Calculated properties

When ZnPdLa$_{2}$As$_{2}$O$_{2}$ [P-4m2] (+2.4% (110) biaxial strain, out-of-plane dimension fixed) is calculated with r²SCAN, the density of states N(E) averaged over approximately E$_{F}$ ± 0.2 eV is 0.458 states/eV per atom, the energy relative to the unstrained structure is 11.41 meV atom⁻¹ and the half-trace of the in-plane stress tensor (compression negative) is 3.841 GPa.
When Cu$_{5}$Pd$_{3}$ [Cmmm] is calculated with optB86b-vdW (remark: doubtful), the density of states N(E) averaged over approximately E$_{F}$ ± 0.2 eV is 0.433 states/eV per atom.
When MoTiCAs [P6$_{3}$mc] is calculated with r2SCAN+SOC, the density of states N(E) averaged over approximately E$_{F}$ ± 0.2 eV is 0.464 states/eV per atom.
We ran SG4 on W3VN4 [Pm] and found that its density of states N(E) averaged over approximately E$_{F}$ ± 0.2 eV is 0.572 states/eV per atom.
When Y2LaInO [P4/mmm] (on the lattice of Y2ScInO) is calculated with LDA, the density of states N(E) averaged over approximately E$_{F}$ ± 0.2 eV is 0.437 states/eV per atom.
We ran r²SCAN on AlSc$_{3}$O [Pmmm] (using the Sc$_{3}$InO cell parameters) and found that its density of states N(E) averaged over approximately E$_{F}$ ± 0.2 eV is 0.536 states/eV per atom, its direction-averaged Drude plasma frequency is 3.290 eV and its direction-averaged ρλ is 17.61 10⁻¹⁶ Ω m².
When TaWSe3Te [P3m1] (+4.5% shear strain between [0001] and [1-100]) is calculated with HSE06+D3(BJ), the density of states N(E) averaged over approximately E$_{F}$ ± 0.2 eV is 0.426 states/eV per atom, the energy relative to the unstrained structure is 2.687 meV atom⁻¹ and the shear stress component is 0.739 GPa.
We ran r²SCAN on BaLaAuO4 [I4mm] and found that its density of states N(E) averaged over approximately E$_{F}$ ± 0.2 eV is 0.383 states/eV per atom.
We ran HSE on GaIr$_{2}$TiLa [I-4m2] and found that its density of states N(E) averaged over approximately E$_{F}$ ± 0.2 eV is 0.501 states/eV per atom.
When InPd$_{3}$ [Pm-3m] is calculated with optB86b-vdW, the density of states N(E) averaged over approximately E$_{F}$ ± 0.2 eV is 0.827 states/eV per atom and the mean magnitude of the group velocity on the Fermi surface is 3.457 10⁵ m/s.
When MnFe2 [Cmcm] is calculated with WC, the density of states N(E) averaged over approximately E$_{F}$ ± 0.2 eV is 1.171 states/eV per atom.
We ran GGA-PBEsol on TaRuGe [P-6m2] and found that its density of states N(E) averaged over approximately E$_{F}$ ± 0.2 eV is 0.492 states/eV per atom, its mean magnitude of the group velocity on the Fermi surface is 5.881 10⁵ m/s, its modulus of rigidity (Hill average) is 94.51 GPa, its Young's modulus E in the Hill approximation is 250.6 GPa, its elastic tensor component C$_{11}$ is 421.5 GPa and its elastic tensor component C$_{12}$ is 237.9 GPa.
We ran LDA on GeSiCSn [P3m1] (5 GPa) and found that its density of states N(E) averaged over approximately E$_{F}$ ± 0.2 eV is 0.052 states/eV per atom.
When Ti3Ir2NiAl3 [P-62m] (+4.5% biaxial strain in the (0001) plane) is calculated with GGA-PBEsol, the density of states N(E) averaged over approximately E$_{F}$ ± 0.2 eV is 0.677 states/eV per atom, the energy relative to the unstrained structure is 55.40 meV atom⁻¹ and the half-trace of the in-plane stress tensor (compression negative) is 12.59 GPa.
When CrB-type YGe ((001) in-plane biaxial strain of +1.6%) is calculated with GGA-PBEsol, the density of states N(E) averaged over approximately E$_{F}$ ± 0.2 eV is 0.483 states/eV per atom, the mean magnitude of the group velocity on the Fermi surface is 4.672 10⁵ m/s, the energy relative to the unstrained structure is 6.108 meV atom⁻¹ and the half-trace of the in-plane stress tensor (compression negative) is 2.772 GPa.
When MoTa$_{2}$Ti [Fm-3m] (using the TiV$_{2}$Mo cell parameters) is calculated with BEEF-vdW, the density of states N(E) averaged over approximately E$_{F}$ ± 0.2 eV is 1.252 states/eV per atom and the mean magnitude of the group velocity on the Fermi surface is 5.250 10⁵ m/s.
When GaZnMn [P4/nmm] is calculated with r²SCAN, the density of states N(E) averaged over approximately E$_{F}$ ± 0.2 eV is 0.503 states/eV per atom, the electron spin polarization in an energy window around E$_{F}$ is -24.17 % and the highest spin moment of any atom is 3.294 Bohr magnetons.
When RuWMo$_{4}$ [P4/mmm] (using the Ta$_{4}$WRu cell parameters) is calculated with TPSS, the density of states N(E) averaged over approximately E$_{F}$ ± 0.2 eV is 1.049 states/eV per atom.
When hexagonal close-packed iridium ((11-20) in-plane biaxial strain of +1.2%) is calculated with HSE, the density of states N(E) averaged over approximately E$_{F}$ ± 0.2 eV is 0.943 states/eV per atom, the mean magnitude of the group velocity on the Fermi surface is 6.664 10⁵ m/s, the energy relative to the unstrained structure is 9.262 meV atom⁻¹ and the half-trace of the in-plane stress tensor (compression negative) is 8.853 GPa.
We ran optB88-vdW on Au$_{2}$Sr$_{4}$N [I4/mmm] and found that its density of states N(E) averaged over approximately E$_{F}$ ± 0.2 eV is 0.477 states/eV per atom.
We ran r2SCAN+rVV10 on Mo$_{2}$SeTe$_{3}$ [Pm] and found that its density of states N(E) averaged over approximately E$_{F}$ ± 0.2 eV is 0.242 states/eV per atom.
We ran rev-vdW-DF2 on NiRh$_{2}$LiC [P4/mmm] (using the MgRh$_{2}$NiC cell parameters) and found that its density of states N(E) averaged over approximately E$_{F}$ ± 0.2 eV is 0.881 states/eV per atom and its highest spin moment of any atom is 0.000 Bohr magnetons.
When Cr2AlB [P63/mmc] is calculated with optB86b-vdW, the density of states N(E) averaged over approximately E$_{F}$ ± 0.2 eV is 0.883 states/eV per atom.
We ran WC on W4AlGe [I422] and found that its density of states N(E) averaged over approximately E$_{F}$ ± 0.2 eV is 0.630 states/eV per atom.
We ran AM05 on BaRu2P2 [I4/mmm] and found that its density of states N(E) averaged over approximately E$_{F}$ ± 0.2 eV is 0.324 states/eV per atom.
We ran r2SCAN+rVV10 on Cu$_{3}$AgNi [Imm2] (+3% (001) biaxial strain, out-of-plane dimension fixed) and found that its density of states N(E) averaged over approximately E$_{F}$ ± 0.2 eV is 0.438 states/eV per atom.
We ran WC on Mo3Ru2Cu3 [P-4m2] and found that its density of states N(E) averaged over approximately E$_{F}$ ± 0.2 eV is 0.841 states/eV per atom.
We ran LDA on Pt$_{4}$GeSi [P4/mmm] and found that its density of states N(E) averaged over approximately E$_{F}$ ± 0.2 eV is 0.278 states/eV per atom.
When rock-salt GaP [Fm-3m] is calculated with PBEsol+SOC, the density of states N(E) averaged over approximately E$_{F}$ ± 0.2 eV is 0.526 states/eV per atom and the mean magnitude of the group velocity on the Fermi surface is 8.221 10⁵ m/s.
When Cu$_{2}$AuSbS$_{4}$ [I-42m] (-1% [001] uniaxial strain) is calculated with PBEsol+D3, the density of states N(E) averaged over approximately E$_{F}$ ± 0.2 eV is 0.148 states/eV per atom.
When Zn$_{5}$Pd [P-62m] is calculated with HSE03, the density of states N(E) averaged over approximately E$_{F}$ ± 0.2 eV is 0.233 states/eV per atom.
When NiCu2 [I4/mmm] is calculated with r2SCAN+rVV10, the density of states N(E) averaged over approximately E$_{F}$ ± 0.2 eV is 0.596 states/eV per atom and the mean magnitude of the group velocity on the Fermi surface is 4.941 10⁵ m/s.